{"formula": "ThBi4Te", "sg": "P4/nmm", "xc": "vdW-DF-cx", "net magnetic moment [μB/atom]": 0.00}
{"formula": "Rb2WO2F4", "sg": "Cm, #8", "xc": "DFT-r2SCAN", "net magnetic moment [μB/atom]": 0.00}
{"formula": "LaSbN2", "sg": "C2/c", "xc": "r²SCAN+rVV10", "net magnetic moment [μB/atom]": 0.00}
{"formula": "K2GeSi3O9", "sg": "P6_3/m, #176", "xc": "DFT-r2SCAN", "net magnetic moment [μB/atom]": 0.00}
{"formula": "Li2SnGeS4", "sg": "I-42m", "xc": "DFT-r2SCAN", "net magnetic moment [μB/atom]": 0.00}
{"formula": "La2Ni2Zn", "sg": "Immm, #71", "xc": "DFT-r2SCAN", "net magnetic moment [μB/atom]": 0.00}
{"formula": "CsScO2", "sg": "R-3m", "xc": "DFT-r2SCAN", "net magnetic moment [μB/atom]": 0.00}
{"formula": "La2GeSiSe", "sg": "R3m, #160", "xc": "r²SCAN+rVV10", "net magnetic moment [μB/atom]": 0.00}
{"formula": "BiTe2O5Cl", "sg": "P4/mmm", "xc": "r²SCAN+rVV10", "net magnetic moment [μB/atom]": 0.00}
{"formula": "SrScTl2", "sg": "Fm-3m, #225", "xc": "DFT-r2SCAN", "net magnetic moment [μB/atom]": 0.00}
{"formula": "TlS", "sg": "I4/mcm", "xc": "DFT-PBE", "net magnetic moment [μB/atom]": 0.00}
{"formula": "KNa2NbO4", "sg": "I-42m, #121", "xc": "DFT-r2SCAN", "net magnetic moment [μB/atom]": 0.00}
{"formula": "RbCuO", "sg": "I4/mmm, #139", "xc": "rev-vdW-DF2", "net magnetic moment [μB/atom]": 0.00}
{"formula": "ZrI3", "sg": "P6_3/mcm, #193", "xc": "r²SCAN+rVV10", "net magnetic moment [μB/atom]": 0.00}
{"formula": "LuBi2O4Cl", "sg": "P4/mmm, #123", "xc": "r²SCAN+D4", "net magnetic moment [μB/atom]": 0.00}
{"formula": "RhPb2", "sg": "I4/mcm, #140", "xc": "DFT-r2SCAN", "net magnetic moment [μB/atom]": 0.00}
{"formula": "CuAlSi2P4", "sg": "Pmn2_1, #31", "xc": "DFT-r2SCAN", "net magnetic moment [μB/atom]": 0.00}
{"formula": "MnO(OH)", "sg": "Pmn2_1, #31", "xc": "r²SCAN+rVV10", "net magnetic moment [μB/atom]": 0.00}
{"formula": "CaCuP", "sg": "P6_3/mmc, #194", "xc": "r²SCAN+rVV10", "net magnetic moment [μB/atom]": 0.00}
{"formula": "Ca3MgPt2", "sg": "P2_1/m, #11", "xc": "r²SCAN+rVV10", "net magnetic moment [μB/atom]": 0.00}
{"formula": "Ba3SiO5", "sg": "I4/mcm, #140", "xc": "r²SCAN+rVV10", "net magnetic moment [μB/atom]": 0.00}
{"formula": "PbPtO3", "sg": "R-3", "xc": "DFT-r2SCAN", "net magnetic moment [μB/atom]": 0.00}
{"formula": "Sb2O2(SO4)", "sg": "C2, #5", "xc": "r²SCAN+D4", "net magnetic moment [μB/atom]": 0.00}
{"formula": "RbCaIrH6", "sg": "F-43m, #216", "xc": "DFT-PBEsol", "net magnetic moment [μB/atom]": 0.00}